DFT-r2SCAN run on AsHfOs in P-62m finished: crystal density = 15.1 g/cm3
DFT-r2SCAN run on Cu4GaMn in Cmmm finished: crystal density = 8.45 g/cm3
r2SCAN+rVV10 run on In4Te3Se in Pmn21 (remark: elastically unstable) finished: crystal density = 5.23 g/cm3
DFT-r2SCAN run on BiLa12Rh6 in Im-3 finished: crystal density = 7.31 g/cm3
DFT-r2SCAN run on Cu2NiPd6 in Fmmm finished: crystal density = 11 g/cm3
DFT-r2SCAN run on SrPdZn2Si in Imm2 finished: crystal density = 6.08 g/cm3
r2SCAN+U run on F6SrW in R-3 finished: crystal density = 4.56 g/cm3
r2SCAN+U run on AgMn3(BO3)4 in R32 finished: crystal density = 4.39 g/cm3
DFT-r2SCAN run on Co2Ir in C2/m finished: crystal density = 14.1 g/cm3
DFT-r2SCAN run on Sr2Zn4In3Ga in P-4m2 finished: crystal density = 6.13 g/cm3
DFT-r2SCAN run on Ba2Zn2Sn3 in Cmcm finished: crystal density = 6.15 g/cm3
r2SCAN+rVV10 run on C6H10N8S2 in C2/c finished: crystal density = 1.63 g/cm3
DFT-r2SCAN run on TiFeIrZn in I-4m2 finished: crystal density = 10.9 g/cm3
DFT-r2SCAN run on PtRh3Sn4Sr2 in P-4m2 (remark: elastically unstable) finished: crystal density = 8.52 g/cm3
DFT-r2SCAN run on Ba4Cu3In in Pmm2 finished: crystal density = 5.17 g/cm3
r2SCAN+rVV10 run on NpCl2F5 in P-1 finished: crystal density = 4.44 g/cm3
DFT-r2SCAN run on SiU3 in I4/mcm finished: crystal density = 16.2 g/cm3 [experiment: density = 15.58 g/cm³ (ε, body-centred tetragonal, theoretical density)]
r2SCAN+U run on Ba2CsO5U in Immm finished: crystal density = 6.60 g/cm3
r2SCAN+U run on FeO6SbSr2 in I4/m finished: crystal density = 5.98 g/cm3
r2SCAN+rVV10 run on C10H8O5 in P-1 finished: crystal density = 1.55 g/cm3
r2SCAN+rVV10 run on BaBiCuSb in P4/nmm finished: crystal density = 7.47 g/cm3
DFT-r2SCAN run on AgAlGe2Sr in I-4m2 finished: crystal density = 5.72 g/cm3
DFT-r2SCAN run on Ag2Au4LaMg in R-3m (remark: elastically unstable) finished: crystal density = 11.9 g/cm3
DFT-r2SCAN run on Te2WZr6 in P-62m finished: crystal density = 8.24 g/cm3
r2SCAN+rVV10 run on AgScSnTe3 in P2_1/m finished: crystal density = 6.48 g/cm3
r2SCAN+U run on AcBa2O6U in P2_1/c finished: crystal density = 7.61 g/cm3
DFT-r2SCAN run on Ba3PtO5 in P4/mbm finished: crystal density = 7.08 g/cm3
r2SCAN+rVV10 run on tetragonal BiLaOS2 finished: crystal density = 6.26 g/cm3
r2SCAN+rVV10 run on C12H16CoN2O8 in Imm2 finished: crystal density = 1.84 g/cm3
r2SCAN+U run on K4GdNp3O12 in C2/m finished: crystal density = 6.42 g/cm3
DFT-r2SCAN run on Ca4IrPt in C2/c finished: crystal density = 5.68 g/cm3
DFT-r2SCAN run on Bi2O3 in P6_3mc finished: crystal density = 10.1 g/cm3 [experiment: Bi2O3 (α, P21/c): density = 9.2 g/cm³ (directly measured density)]